Relaxed structures from a DFT study of one impact of a neutral 25 eV Ar atom on initially bare Si(100), with buckled dimers (p(2×2)), after adding 8.5 F per nm²; incident along the normal, aimed at a point 0.1 Å from the highest Si atom, on a line that passes 0.78 Å from F 1.4 Å above the top and 0.10 Å from Si at the top

They can include metastable forms, forms that only their symmetry keeps from distorting, and reference structures, such as a clean host or a free molecule. Many lattices were held, and may come from another functional. Learned potentials proposed many of the starting structures, and made any amorphous part.

A slab after an impact (20 F, 32 H and 144 Si atoms), relaxed in r2SCAN with the first 64 atoms held:
196
Lattice="10.8715 10.8715 0 -10.8715 10.8715 0 0 0 27.2" pbc="T T F"
H -1.903 3.509 2
H 3.515 3.532 2.007
H -0.791 4.621 2
H 4.622 4.638 2.007
H -4.622 6.233 2.007
H 0.791 6.251 2
H -3.515 7.339 2.007
H 1.903 7.362 2
H -7.338 8.945 2
H 3.533 8.945 2
H -1.92 8.968 2.007
H 8.951 8.968 2.007
H -6.227 10.056 2
H -0.814 10.074 2.007
H 4.644 10.056 2
H 10.057 10.074 2.007
H -10.057 11.669 2.007
H -4.644 11.687 2
H 0.814 11.669 2.007
H 6.227 11.687 2
H -8.951 12.775 2.007
H -3.533 12.798 2
H 1.92 12.775 2.007
H 7.338 12.798 2
H -1.903 14.381 2
H 3.515 14.404 2.007
H -0.791 15.492 2
H 4.621 15.51 2.007
H -4.622 17.105 2.007
H 0.791 17.123 2
H -3.515 18.211 2.007
H 1.903 18.234 2
Si 0 0 2.929
Si -2.718 2.718 2.929
Si 2.718 2.718 2.929
Si -5.436 5.436 2.929
Si 0 5.436 2.929
Si 5.436 5.436 2.929
Si -8.154 8.154 2.929
Si -2.718 8.154 2.929
Si 2.718 8.154 2.929
Si 8.154 8.154 2.929
Si -5.436 10.872 2.929
Si 0 10.872 2.929
Si 5.436 10.872 2.929
Si -2.718 13.589 2.929
Si 2.718 13.589 2.929
Si 0 16.307 2.929
Si -1.359 1.359 4.287
Si -4.077 4.077 4.287
Si 1.359 4.077 4.287
Si -6.795 6.795 4.287
Si -1.359 6.795 4.287
Si 4.077 6.795 4.287
Si -9.513 9.513 4.287
Si -4.077 9.513 4.287
Si 1.359 9.513 4.287
Si 6.795 9.513 4.287
Si -6.795 12.231 4.287
Si -1.359 12.231 4.287
Si 4.077 12.231 4.287
Si -4.077 14.948 4.287
Si 1.359 14.948 4.287
Si -1.359 17.666 4.287
Si -2.713 5.431 5.635
Si 2.681 5.463 5.623
Si -0.012 8.162 5.63
Si 5.406 8.193 5.625
Si -8.149 10.867 5.639
Si 2.704 10.888 5.633
Si -5.423 13.585 5.633
Si 5.443 13.58 5.634
Si -2.717 16.297 5.636
Si 2.727 16.301 5.65
Si 0.007 19.017 5.638
Si 0.011 2.705 5.662
Si -5.433 8.147 5.651
Si -2.716 10.874 5.653
Si 8.168 10.856 5.661
Si -0.006 13.592 5.655
Si 4.026 4.052 6.93
Si 6.82 6.849 6.936
Si -1.36 4.076 6.998
Si -4.066 6.778 7
Si 1.326 6.818 6.999
Si -6.802 9.512 7.002
Si -1.356 9.506 7.011
Si 4.046 9.543 6.999
Si -9.484 12.207 7.022
Si -4.09 12.226 7.022
Si 1.359 12.23 7.015
Si 6.795 12.226 6.997
Si 4.096 14.932 6.997
Si -1.356 14.965 7.026
Si 1.363 17.669 7.001
Si -1.336 20.35 7.02
Si 5.147 5.722 8.077
Si 2.609 8.257 8.347
Si 5.43 10.87 8.35
Si -0.005 5.439 8.352
Si -2.701 8.123 8.361
Si 0.02 10.847 8.377
Si -5.44 10.854 8.371
Si -2.677 13.547 8.376
Si -8.117 13.583 8.382
Si 2.751 13.571 8.362
Si 8.148 13.59 8.353
Si 0.023 16.31 8.375
Si 5.473 16.263 8.36
Si -2.702 18.986 8.391
Si 2.709 19.031 8.369
Si 0.041 21.696 8.377
F -4.85 15.72 9.336
Si 9.526 12.209 9.644
Si 4.089 17.639 9.648
Si 1.386 4.097 9.674
Si -1.345 6.78 9.748
Si 3.955 6.909 9.659
Si -4.073 9.48 9.692
Si 6.772 9.478 9.672
Si -1.331 12.19 9.717
Si 4.087 12.206 9.746
Si 1.395 14.941 9.698
Si -9.489 9.488 9.816
Si 1.327 9.539 9.832
Si -6.746 12.228 9.767
Si 6.812 14.92 9.781
Si -1.335 17.62 9.781
Si -3.749 14.619 10.164
Si 0.021 2.706 10.959
Si 2.734 5.462 11.032
Si -5.443 8.092 11.013
Si 5.41 8.126 11.026
Si -2.712 10.823 11.044
Si 8.158 10.842 10.961
Si 0.052 13.563 11.029
Si 2.77 16.309 11.038
Si -2.671 5.411 11.134
Si 5.454 13.529 11.135
Si 0.012 8.08 11.168
Si 2.788 10.847 11.168
Si -8.114 10.9 11.153
Si -0.001 18.979 11.188
Si -5.403 13.422 11.326
Si -2.55 16.276 11.318
Si 1.321 1.406 12.433
Si -1.273 4.009 12.429
Si 4.041 4.077 12.425
Si -4.068 6.805 12.427
Si 6.795 6.824 12.424
Si -6.692 9.497 12.417
Si 9.464 9.545 12.435
Si 6.855 12.133 12.433
Si 4.054 14.913 12.433
Si 1.465 6.807 12.527
Si 4.063 9.39 12.521
Si -1.363 9.5 12.452
Si 1.359 12.211 12.452
Si 1.407 17.567 12.491
Si -3.957 12.077 12.619
Si -1.194 14.825 12.582
Si 2.204 3.222 13.635
Si 0.521 4.959 13.626
Si 7.647 8.659 13.637
Si 5.906 10.336 13.628
Si 10.368 11.369 13.599
Si 8.675 13.058 13.597
Si -8.239 8.3 13.689
Si -3.147 8.57 13.669
Si -4.884 10.241 13.746
Si -0.407 11.26 13.655
Si 2.283 13.992 13.673
Si 5.596 16.13 13.712
Si -5.398 16.267 13.707
Si 2.155 8.717 13.809
Si -2.106 12.997 13.759
Si 0.614 15.73 13.758
F -9.346 9.351 14.191
F 6.685 15.049 14.189
F -4.392 15.264 14.457
F 4.658 6.216 14.802
F -7.552 7.783 15.021
F 2.584 2.835 15.148
F 0.105 5.264 15.149
F 5.011 16.717 15.066
F -2.732 8.142 15.16
F 8.031 8.271 15.15
F 5.581 10.74 15.151
F -0.095 10.922 15.194
F 10.619 11.114 15.162
F 8.43 13.295 15.165
F 2.697 13.562 15.164
F 2.593 8.282 15.305
F -5.311 10.495 15.274
F -2.405 13.354 15.296
F 0.273 16.069 15.292
